Calculated properties

r2SCAN with HSE06 band edges run on Ba3(BO3)P (P63/mmc), Gd on Ba's site, site 2b at 0 0 0.25, in the growth that favours it most (remark: further charges may be stable) finished: defect formation enthalpy with the Fermi energy at midgap = 0.69 eV
r2SCAN with HSE06 band edges run on dibarium magnesium disilicate (C2/c), lanthanum incorporated on the barium sublattice (La_Ba), growth conditions most conducive to defect formation (remark: further charges may be stable) finished: defect formation enthalpy with the Fermi energy at midgap = -0.57 eV
r2SCAN with HSE06 band edges run on tribarium silicate (I4/mcm), arsenic incorporated on the silicon sublattice (As_Si), growth conditions most conducive to defect formation (remark: further charges may be stable) finished: defect formation enthalpy with the Fermi energy at midgap = 0.39 eV
r2SCAN with HSE06 band edges run on spinel magnesium orthogermanate, antimony incorporated on the germanium sublattice (Sb_Ge), growth conditions most conducive to defect formation finished: defect formation enthalpy with the Fermi energy at midgap = 0.34 eV